First-principles data

I4/mcm Mo5Si3(100) on F-43m SiC(100) by r²SCAN+rVV10 with HSE06 band edges (remark: this method failed a lab check: a barrier's change between two metals on one substrate) => Schottky barrier to the conduction band 0.46 eV, Schottky barrier to the valence band 1.76 eV
Ag(001) on a Ca-terminated CaTiO3(010) (orthorhombic perovskite type) substrate by r²SCAN+rVV10 with HSE06 band edges => Schottky barrier to the conduction band 1.26 eV